harmonic transition-state theory on RPBE//rev-vdW-DF2 gives the reaction Si3H8* → SiH3SiH2* + SiH3* on Si-terminated IrSi(011) (axes b < a < c) precovered with 5.1 F per nm² (1.57 nm² cell) (remark: a bond is so stretched that an adsorbate may be little more than its pieces; the surface itself rearranges; only an estimate, as no saddle converged; further bonds break past the saddle) a log10 of the backward rate constant in s⁻¹ (300 °C, per site at unit coverages) of -9.8.

HSE06 ΔSCF on r²SCAN geometries predicts that Al on Y's site next to Al on Y's site in cubic Y2O3 (Ia-3) (charge 0, on the Y site with 6 O at 2.25 to 2.33 Å and the Y site with 6 O at 2.28 Å, atom: Al with 4 O at 1.82 to 1.89 Å, part of the defect) (remark: such values missed their lab check, which had only other elements) has a core-level Al 2p binding-energy shift (relative to Al on Y's site at charge 0) of -0.37 eV.

HSE06 ΔSCF on r²SCAN geometries predicts that a Ga atom (with a share of the trapped electrons; neighbours O at 1.91, 1.93 and 1.95 Å; nearest metal Ga at 2.45 Å; 1.14 Å from the defect) at an O vacancy with one H 2.5 Å away (charge -1; as H on metal; the missing O was bonded to 3 Ga; the metals nearest to the vacant site are Ga at 1.1 Å, Ga at 1.6 Å, Ga at 2.5 Å, Ga at 3.1 Å and Ga at 3.4 Å) in a-Ga<sub>2</sub>O<sub>3</sub> (remark: not checked against measurements; a learned potential made the glass; metals trap two of the electrons; without the cell's charged background, about 0.2 eV higher per unit of positive charge) has a core-level Ga 2p binding-energy shift (relative to its element's mean in the defect-free film) of -0.12 eV.

r2SCAN predicts that a hydrogen interstitial defect complexed with substitutional silicon on the aluminum site in alpha-aluminum(III) oxide (No. 167) (M<sub>tot</sub> = 1 μ_B at q = +1, M<sub>tot</sub> = 0 μ_B at q = 0, metastable state at q = +1) (remark: one charge is never the lowest (negative U); such values missed their lab check) has a relaxation energy (charge +1, from the geometry of charge 0) of 2.06 eV, a Huang Rhys factor (charge +1, from the geometry of charge 0) of 24, an effective phonon energy (charge +1, along the +1/0 configuration coordinate) of 83 meV, a relaxation energy (charge 0, from the geometry of charge +1) of 2.71 eV, a Huang Rhys factor (charge 0, from the geometry of charge +1) of 33 and an effective phonon energy (charge 0, along the +1/0 configuration coordinate) of 78 meV.

HSE06 predicts that Zn_Hf near the a-HfO<sub>2</sub>/a-InGaZnO<sub>4</sub> interface (site in the amorphous HfO<sub>2</sub> film, 0.5 Å off interface 2, CN = 8 (O)) (remark: one site in one model) has a net spin moment (charge state -2) of 0.00 μB, a length of the Zn atom's shortest bond, to O (charge state -2) of 1.925 Å and an intrinsic atomic orbital (IAO) charge of the Zn atom (charge state -2) of 1.51 e.

r²SCAN+rVV10//rev-vdW-DF2 predicts that CH<sub>2</sub>CH(CH)O(a) → CHCH(CH)O(a) + H(a) on the Ir(100) facet (remark: not checked against measurements) has a reaction energy (each species adsorbed separately) of -0.06 eV.

PBEsol predicts that the band of the symmetric Pt-O stretch of O bonded to three Pt (mixed with the Pt-O stretch of O bonded to Pt and Ru; one mode per cell) at the reacting site after the step RuO4 → RuO3* + O* on adsorbate-free Pt(111) (A<sub>cell</sub> = 1.1 nm²) (remark: not checked against measurements; the product may have lower forms) has an infrared intensity (per cell, field normal to the surface) of 1.9 km/mol.

r2SCAN gives an O atom (bonded to 4 Zn; 2.85 Å from the defect) at interstitial H (charge -1; as H on metal; nearest metals Zn at 1.6 Å, Zn at 1.7 Å, In at 3.3 Å, Zn at 3.5 Å and In at 3.6 Å) in amorphous In-Zn oxide (In:Zn = 1:1) (remark: such values missed their lab check; a learned potential made the glass; usually not the lowest form at this charge) a quadrupole coupling C_Q of ¹⁷O of 1.58 MHz and a field-gradient asymmetry η of 0.38.

r²SCAN+rVV10//rev-vdW-DF2 gives the reaction of adsorbed H<sub>2</sub>O with adsorbed Cl to give adsorbed HCl and adsorbed OH on Mo(110) pre-covered with 5.3 Cl atoms per nm² (lateral cell area: 1.12 nm²) (remark: the same calculation in rev-vdW-DF2 missed its lab check on clean surfaces' barriers; the saddle has no imaginary mode on a rigid slab; the layer rearranges into a higher form than its reference, and a lower one may exist; the clean surface's value is doubtful) an energy of the transition state less that on the clean surface, both relative to the gas of 0.41 eV.

rev-vdW-DF2 on r²SCAN+rVV10 geometries gives one Ar atom in amorphous GeO2 (at one cell's lowest site, centred 3.15 Å from the nearest atom of the undisturbed glass, closest contact Ar to O 3.17 Å) (remark: not checked against measurements; a learned potential made the glass) a solution energy (from the free gas, negative if bound) of -0.21 eV.

r²SCAN+rVV10 gives rock salt AlN with Zn on 12.5% of the cation sites and Sn on 12.5% of the cation sites (stress-free, one quasi-random Al36Zn6Sn6N48 cell) a volume per cation site of 17.93 Å³.

PBEsol gives polar orthorhombic (Pca21) Hf0.5Zr0.5O2 with Ti on 12.5% of the cation sites ((111) film at +2% biaxial strain, one quasi-random Hf14Zr14Ti4O64 cell) (remark: not checked against measurements) a mean static permittivity (at fixed strain) of 40.3, a static permittivity normal to the film (at fixed strain) of 38.9, a mean optical permittivity of 5.54, a static permittivity along the long axis a (at fixed strain) of 28.3, a static permittivity along b (at fixed strain) of 42.9 and a static permittivity along the polar axis c (at fixed strain) of 49.6.

HSE06 gives B on Si's site next to N on C's site in 4H-SiC (P63mc) (in its lowest form at each charge) (remark: not checked against measurements) a change in formation energy at a hydrostatic volume change of -1.5% (charge 0) of -161 meV, a change in formation energy at a hydrostatic volume change of +1.5% (charge 0) of 150 meV, a change in formation energy at -2% biaxial strain in the (001) plane (charge 0) of -621 meV, a change in formation energy at +2% biaxial strain in the (001) plane (charge 0) of 573 meV, a change in formation energy at -1% strain under uniaxial stress along [100] (charge 0) of -120 meV and a change in formation energy at +1% strain under uniaxial stress along [100] (charge 0) of 117 meV.

r²SCAN ΔSCF on r²SCAN+rVV10 geometries gives a C atom (in C4CoO4; bonded to O and Co; C-O 1.14 Å, C-Co 1.79 Å; one of 2 alike) of reacted Co2(CO)8 (split into 2 × C4CoO4 (on Co and Si)) on bare CoSi<sub>2</sub>(111) slab whose topmost trilayer is Si–Co–Si (coverage = 0.91/nm2) (remark: not checked against measurements; other products may be lower) a core-level C 1s binding-energy shift (relative to C bonded to O and Co in gaseous Co2(CO)8, a mean over 6 such atoms, after adding the adsorbate-free surface's work function) of -2.36 eV, an initial-state part of the C 1s shift (relative to C bonded to O and Co in gaseous Co2(CO)8, a mean over 6 such atoms, after adding the adsorbate-free surface's work function) of -0.26 eV and a final-state (screening) part of the C 1s shift (relative to C bonded to O and Co in gaseous Co2(CO)8, a mean over 6 such atoms, after adding the adsorbate-free surface's work function) of -2.10 eV.

r²SCAN+rVV10 predicts that the reaction Si-N + H2 → Si-H + H-N of one molecule with one Si-N bond in Si<sub>4</sub>O<sub>5</sub>N<sub>2</sub> (amorphous) (one reaction site chosen for its low-lying saddle point, scissile bond 1.8 Å, target Si with a first shell of 3 N and 1 O, leaving N shared by 3 Si at 88° and 129° to the scissile bond) (remark: this method missed its lab check on reaction energies; a learned potential made the glass) has a free energy of reaction (each gas at 1 bar, 25 °C) of 0.53 eV, a free energy of reaction (each gas at 1 bar, 400 °C) of 1.03 eV and a free energy of reaction (each gas at 1 bar, 900 °C) of 1.71 eV.

r²SCAN+rVV10 with HSE06 band edges gives Rh on Al's site in GaAlSb2 (P-4m2) (an ordered alloy) (remark: a lower state may be missing; unreliable, as a larger cell changes the relaxation energy greatly) a relaxation energy (electron capture at charge +1) of 0.21 eV and a mean phonon energy (electron capture at charge +1) of 14 meV.

r2SCAN gives O vacancy with added F near the amorphous SiO<sub>2</sub>/amorphous InGaZnO<sub>4</sub> interface (model 2) (5.7 Å into the a-SiO<sub>2</sub> from interface 2) (remark: one site in one model; a lower state of another sort isn't counted; not checked against measurements) a binding energy (positive if bound) relative to a free F atom (Fermi level at the VBM of amorphous InGaZnO4) of 5.20 eV, a binding energy (positive if bound) relative to a free F atom (Fermi level at mid-gap of amorphous InGaZnO4) of 5.96 eV and a binding energy (positive if bound) relative to a free F atom (Fermi level at the CBM of amorphous InGaZnO4) of 6.71 eV.

RPBE ΔSCF on r²SCAN+rVV10 geometries gives a Cl atom (in Cl4Mo; bonded to Mo, and to Pd of the surface; one of 4 alike) of the adsorbed product of the step MoCl5 → MoCl4* + Cl* on adsorbate-free Pd(111) (coverage = 0.95/nm2) (remark: its lab check passed, but had no case like this; may be in another magnetic state; the product may have lower forms) a core-level Cl 2p3/2 binding energy (from the Fermi level, calibrated to one measured line) of 197.96 eV.

r2SCAN predicts that a regular Hf–O bond near the HfO<sub>2</sub>/Ge(001) interface (1.8 Å into the amorphous HfO2 from interface 1, the upper (001) face of Ge against HfO2, total charge 0, reaction: among the atoms of Hf-O + H2O, a step that breaks Ge-Ge, O-Hf, O-Hf, Hf-O and O-H and forms Ge-O, Hf-O, Hf-O and O-H) (remark: one path at one site in one model; a more direct path may be much lower; an end point may not be fully relaxed; the path dips below its start; not checked against measurements) has a forward barrier of 1.53 eV.

HSE06 (relaxed in HSE06) + transition-state theory with r²SCAN prefactors predicts that H_i in a-SnO<sub>2</sub> (S5 (156-atom structural model)) (remark: a learned potential made the glass; the activation energy is too high, to judge by measurements on In-Ga-Zn oxides) has an activation energy of the defect's diffusivity (charge +1, 100 to 400 °C) of 1.08 eV and a log10 of the diffusivity's Arrhenius prefactor in cm²/s (charge +1, 100 to 400 °C) of -1.4.

r2SCAN gives molecular O<sub>2</sub> trapped interstitially in an amorphous In/Ga/Zn oxide, In:Ga:Zn = 2:1:3 (at a site beside a void where it rests at charge 0 as a triplet O<sub>2</sub> molecule, with O–Zn bonds of 2.28 Å and 2.19 Å) (remark: a learned potential made the glass; not checked against measurements, and a related check on crystals missed; one site in one model) a transition level below conduction band (-1/-2) of 0.34 eV.

HSE06 predicts that substitutional cobalt on the boron site in cubic boron nitride (No. 216) (charge +1, spin 1/2, about Cs symmetry, nucleus: N with 3 B at 1.52 to 1.56 Å and 1 Co at 1.74 Å, 1.74 Å from the atom with the most spin) has a net p spin on the atom (in its PAW sphere) of 0.080 electrons.

RPBE on r²SCAN geometries predicts that Na migration by the vacancy mechanism in Ti2N (P42/mnm) (on Ti's site, paired with a vacancy of Ti) (remark: not checked against measurements; activation energies built on it missed their lab check) has a migration barrier (along [001]) of 2.24 eV, a upper bound on the migration barrier (in all three dimensions) of 2.49 eV and a top of the highest hop in which the guest moves (above the lowest guest-vacancy pair) of 0.78 eV.

LAK ΔSCF on r²SCAN geometries predicts that a Zn atom (neighbours O at 1.83, 1.86 and 1.91 Å; nearest metal Ga at 2.94 Å; 2.4 Å from the defect) at an O vacancy (charge +2; the missing O was bonded to 4 Zn; nearest metals Zn at 2.3 Å, Zn at 2.4 Å, Zn at 2.4 Å, Zn at 3.3 Å and Zn at 3.4 Å) in a-InGaZnO<sub>4</sub> (remark: not checked against measurements; a learned potential made the glass; without the cell's charged background, about 0.2 eV higher per unit of positive charge) has a core-level Zn 2p binding-energy shift (relative to its element's mean in the defect-free film) of 0.40 eV.